Calculated properties

scalar-relativistic r2SCAN gives a two-atom system of uncharged He and Ne in free space (neon projectile, helium target at rest, energies in the laboratory system, classical scattering by the repulsive branch of the lowest state identified) (remark: this method missed its lab check on noble gases' repulsion below 80 eV) a nuclear stopping cross section (at 604 eV) of 134 eV Å², a nuclear stopping cross section (at 1812 eV) of 156 eV Å², a nuclear stopping cross section (at 6042 eV) of 169 eV Å² and a nuclear stopping cross section (at 18125 eV) of 139 eV Å².

scalar-relativistic PBE0 predicts that a two-atom system of uncharged H and Zr in free space (lowest state found, referenced to the free atoms) (remark: not checked against measurements) has an interaction energy (0.25 Å apart) of 529.1 eV, an interaction energy (0.3 Å apart) of 365.8 eV, an interaction energy (0.35 Å apart) of 265.0 eV, an interaction energy (0.4 Å apart) of 196.6 eV, an interaction energy (0.45 Å apart) of 147.3 eV and an interaction energy (0.5 Å apart) of 111.2 eV.

rev-vdW-DF2 gives cyclo[C(C(C)(CH))CHCHC(CH2)CHCH] adsorbed on Ru(0001) a shortest bond from adsorbate C to surface Ru of 1.99 Å and a longest C-C bond length within the adsorbate of 1.48 Å.

ωB97M-V/SMD//B3LYP-D4 gives the fourth transition state in the aqueous cleavage of the Si-N bond of Si(OH)3-NH2 (a cluster model of silicon nitride) by F⁻ (2 further explicit waters, etchant at 1 mol/L, associative path; at this point: Si-N breaks) a Si-N Wiberg bond order (bond to the leaving group) of 0.21, an intrinsic atomic orbital charge on the central Si of 1.88 e and an intrinsic atomic orbital charge on the leaving N of -0.81 e.

ωB97M-V//PBE0-D3(BJ) gives the gas-phase reaction SCl → S + Cl (remark: not checked against measurements) a bond dissociation enthalpy at 298 K of 292.0 kJ/mol, a Gibbs energy of reaction at 298 K and 1 bar of 263 kJ/mol, a Gibbs energy of reaction at 500 K and 1 bar of 243 kJ/mol and a Gibbs energy of reaction at 700 K and 1 bar of 222 kJ/mol.

r²SCAN predicts that oxygen vacancy (V_O) in low-density amorphous InGaZnO4 (ρ = 4.75 g/cm³) (168-atom supercell, sample 2) (remark: a learned potential made the glass; not checked against measurements; the RPA puts such levels lower in energy) has a transition level below conduction band (+2/0, between each charge's most stable site) of -0.02 eV.

rev-vdW-DF2 predicts that the reaction CH3N* → CH3* + N* on Si-terminated NiSi2(111) (remark: not checked against measurements) has a reaction energy (each species adsorbed separately) of -0.16 eV.

HSE06 ΔSCF predicts that an O atom (bonded to 4 Hf at 2.07 to 2.42 Å; 4.0 Å from the defect's centre; 2.9 Å into the amorphous HfO2 from the interface) at a Si dangling bond (backed by three Si) with Sb in place of the Si (charge 0; 0.3 Å into the Si from the interface) in a stack of HfO2 layer on the (001) surface of silicon (remark: atoms' shifts narrowly missed their lab check; one small model of the interface) has a core-level O 1s binding-energy shift (relative to the mean line inside the amorphous HfO2 without the defect) of -0.08 eV.

transition-state theory on r2SCAN+rVV10 gives the reaction Ru(tmm)(CO)2* + H2 → RuH(CO)2(tmm·H)* (and then RuC6H8O2 leaves to the gas) on AlN(0001), with NH2 on three in four of the top Al atoms and NH3 on the rest, carrying the product of Ru(tmm)(CO)3 → Ru(tmm)(CO)2* + CO (1.00 nm² slab cell, gas phase at 10 Pa) (remark: not checked against measurements; the polar slab has an unscreened field; the precursor's own reaction is doubtful; the saddle may be that of another motion) a log10 of the prefactor of the reaction from the adsorbed state in s⁻¹ (250 °C) of 11.2 and a log10 of the rate constant of the reaction from the adsorbed state in s⁻¹ (250 °C) of 3.2.

transition-state theory on optB88-vdW//r2SCAN+rVV10 (no better than guessing on published processes) gives the initial uptake of MoCl5 after the inhibitor 1-hexyne (100 Pa; a full layer wherever it stays) on bare Mo(110) versus amorphous Si3N4 with 4.3 NH2 and 4.3 NH per nm² (precursor at 10 Pa) (remark: r2SCAN+rVV10 missed its lab check on sticking probabilities; first steps on ideal surfaces, not a film's selectivity; one patch of a glass that a learned potential made; the slab has a lower form; this approach missed its lab check on selectivity; uptake on Mo(110) may be too low; uptake on Si3N4 may be too high) a log10 of the uptake rate on Mo(110) over that on Si3N4 (250 °C) of -32.1, a log10 of the uptake rate on Mo(110) over that on Si3N4 (400 °C) of -26.0 and a log10 of the uptake rate on Mo(110) over that on Si3N4 (550 °C) of -21.7.

HSE gives an O vacancy with added S near the interface of amorphous Al2O3 on amorphous InGaZnO4 (1.2 Å into the amorphous Al2O3 from interface 1) (remark: one site in one model; a metastable level; this method missed its lab check) a transition level above valence band of amorphous InGaZnO4 (+2/+1) of 1.55 eV.

r2SCAN ΔSCF on r2SCAN+rVV10 geometries gives an O atom (in C5MoO5; bonded to C, and to Mo of the surface; O-C 1.25 Å, O-surface Mo 2.17 Å) of reacted Mo(CO)6 (split into C5MoO5 (on Mo and O) and CO (on Mo)) on Mo(110), with half a layer of O in threefold hollows (2×1) (coverage 0.89 per nm²) (remark: its lab check passed, but had no case like this; other products may be lower) a core-level O 1s binding energy (from the Fermi level, calibrated to one measured line) of 530.92 eV.